Computed values

Formula & Space group & System & measured & Theory & Result \\
\hline
Zr$_{19}$C$_{16}$As$_{4}$ & C2/m & - & - & r2SCAN & density 6.61 g/cm³; energy above competing phases 45 meV/atom; cohesive energy 7.19 eV/atom; states at Fermi level 0.21 per eV per atom \\
SrCa$_{2}$N$_{2}$ & Ibca & - & - & r²SCAN+U & density 3.26 g/cm³; energy above competing phases 23 meV/atom \\
osmium ditelluride & Pa$\bar{3}$ & - & - & r²SCAN+rVV10 & density 11.19 g/cm³; cohesive energy 4.68 eV/atom; states at Fermi level 0.019 per eV per atom \\
YRhMoO$_{6}$ & P2$_{1}$/c & - & - & r2SCAN & density 6.06 g/cm³; energy above competing phases 16 meV/atom; cohesive energy 5.91 eV/atom \\
Ba$_{2}$PdO$_{3}$ & Immm & - & - & r2SCAN & density 6.78 g/cm³; energy above competing phases -59 meV/atom; cohesive energy 4.98 eV/atom \\
Zr2Fe & I4/mcm & no spin & - & r2SCAN & density 7.10 g/cm³; cohesive energy 5.29 eV/atom; states at Fermi level 0.792 per eV per atom \\
BaBi$_{2}$Se$_{4}$ & R$\bar{3}$m & - & - & r²SCAN+rVV10 & density 6.69 g/cm³; energy above competing phases 100 meV/atom; cohesive energy 3.51 eV/atom \\
GaOsO$_{4}$ & C2/m & - & - & r2SCAN & density 8.60 g/cm³; energy above competing phases 14 meV/atom; cohesive energy 5.21 eV/atom \\
Zr$_{7}$C$_{3}$O$_{6}$ & P$\bar{3}$1m & - & - & r2SCAN & density 5.93 g/cm³; energy above competing phases 97 meV/atom; cohesive energy 7.41 eV/atom; states at Fermi level 0.25 per eV per atom \\
Mg$_{2}$Zr$_{7}$C$_{3}$N$_{6}$ & P$\bar{3}$1m & - & - & PBEsol & density 6.26 g/cm³; energy above competing phases 22 meV/atom; states at Fermi level 0.15 per eV per atom \\
platinum monosilicide & P6$_{3}$/mmc & - & PtSi (orthorhombic, Pnma): density 12.4 g/cm³ (298 K) & r2SCAN & density 11.71 g/cm³; energy above competing phases 97 meV/atom; cohesive energy 5.77 eV/atom; states at Fermi level 0.31 per eV per atom \\
TiMoSiO$_{4}$(PO$_{4}$)$_{2}$ & P$\bar{1}$ & - & - & r²SCAN+U+rVV10 & density 3.10 g/cm³ \\